First-principles data

Compound, Space group, Case, Theory, Remark, Result
ordered Hf₀.₂Ti₀.₈S₀.₆Se₁.₄, "P3m1, No. 156", -, r2SCAN+D3(BJ), -, a-axis length 3.545 angstrom; c-axis lattice parameter 29.83 angstrom; density ρ 5.211 g cm⁻³; mean nearest-neighbour distance 2.519 angstrom; minimum first-shell distance around Ti 2.425 angstrom; maximum first-shell bond length around titanium 2.573 angstrom
ordered Ta₀.₆Nb₀.₄N, "Amm2, No. 38", -, DFT-PBEsol, -, E_form -1.37 eV per atom
ordered BiBr₁.₅I₁.₅, -, "2D sheet, +1.2% uniaxial strain in its plane, at right angles to a shortest lattice vector", DFT-PBE, -, a-axis length 7.558 angstrom; length of lattice vector b 13.34 angstrom; mean nearest-neighbour distance 2.973 angstrom; thickness excluding van der Waals radii 3.759 angstrom; minimum first-shell distance around Br 2.895 angstrom; maximum first-shell bond length around bromine 2.945 angstrom
CsCl-type MnZn, -, -1.6% biaxial strain in the (001) plane, PW91, -, total magnetic moment per atom 0.00 μB/atom
Au1 In1 Mn1 Zr1, "P4mm, No. 99", +1% biaxial strain in the (110) plane, DFT-PBE, -, a-axis length 3.466 angstrom; c-axis lattice parameter 6.479 angstrom; density ρ 9.772 g cm⁻³; mean nearest-neighbour distance 2.878 angstrom; minimum first-shell distance around In 2.927 angstrom; maximum first-shell bond length around indium 3.466 angstrom
Ag2 Ni1 Sn1, "Pmn2₁, No. 31", -2.4% biaxial strain in the (010) plane, PET-OMat-S (machine-learned potential), -, strain-induced change in total energy 3.370 meV atom⁻¹; average of the two in-plane principal stresses (tension taken as positive) -0.895 GPa
Sc2Ru3Cu3C2, P-4m2, -, DFT-r2SCAN, -, electronic density of states near the Fermi level (within about 0.2 eV) 0.311 states/eV per atom
ordered SnS₁.₇₅Se₀.₂₅, "R3m, No. 160", -, AM05, -, calculated smallest direct gap 0.951 eV
fluorite-type PtGa2, Fm-3m, -, PET-OMAD-S (machine-learned potential), -, G_Hill 27.67 GPa; VRH Young's modulus 77.27 GPa; C11 147.6 GPa; C12 112.1 GPa; C44 37.31 GPa
Al2 O6 Sn1 Sr1, "R32, No. 155", -, MACE-MPA-0 (machine-learned potential), without LO-TO splitting, maximum zone-center phonon frequency (no LO-TO splitting) 752 cm-1
Co1 Ge4 Ni2 Pd1, "Pm, No. 6", -, PET-OMat-S (machine-learned potential), -, lowest zone-center optical phonon frequency (negative if imaginary) 96.50 cm-1
Al2 Ga1 In3 P6, "P3m1, No. 156", -, PET-OMAD-S (machine-learned potential), -, V/N 22.8 A^3/atom
O6 Pb1 Ru1 Sr2, "P4/mmm, No. 123", -, DFT-PBE, -, V/N 14.5 A^3/atom
NiZnTi2O6, R3, -1% uniaxial strain along [1-100], DFT-PBEsol, -, total magnetic moment per atom 0.20 μB/atom
Ti5C2N3, R-3m, -, GFN1-xTB (tight binding), -, V/N 9.5 A^3/atom
ordered Ba₁.₅Sr₀.₅Bi, "Immm, No. 71", -, DFT-PBE, -, a-axis length 5.315 angstrom; length of lattice vector b 5.360 angstrom; c-axis lattice parameter 19.01 angstrom; density ρ 5.627 g cm⁻³; mean nearest-neighbour distance 3.624 angstrom; minimum first-shell distance around Ba 3.600 angstrom
Ge2SSe, Amm2, -, DFT (LDA), without LO-TO splitting, maximum zone-center phonon frequency (no LO-TO splitting) 279 cm-1
Cd1 Se2 Sn1, "P4mm, No. 99", on the lattice of CdSnS2, DFT (LDA), -, electronic density of states near the Fermi level (within about 0.2 eV) 0.362 states/eV per atom; Fermi velocity averaged over the Fermi surface 4.670 10⁵ m/s
Cr4 Fe1 Mg1 O8, "Imm2, No. 44", -1.5% uniaxial strain along [100], DFT-PBE, -, maximum first-shell bond length around iron 1.979 angstrom; mean lateral strain ε_lat 0.513 %
Cr1 In1 O3, "R3c, No. 161", -, DFT-PBE, -, total magnetic moment per atom 0.60 μB/atom
Pb1 Se1 Sn1 Te1, "P4/mmm, No. 123", at 2 GPa, PET-OMat-S (machine-learned potential), -, V/N 30.5 A^3/atom
Al12 Cr1 Mo1 Ti2, "P4/mmm, No. 123", "+2.25% uniaxial strain along [100], other dimensions held", DFT-PBEsol, -, mean nearest-neighbour distance 2.710 angstrom; minimum first-shell distance around Mo 2.710 angstrom; maximum first-shell bond length around molybdenum 2.873 angstrom
hcp Rh, -, -, DFT-PBE, -, electronic density of states near the Fermi level (within about 0.2 eV) 1.774 states/eV per atom
ordered SbP₀.₅As₁.₅Ga, "R3m, No. 160", -, DFT-r2SCAN, doubtful: it includes the strain energy of another functional's geometry, E_form -0.02 eV per atom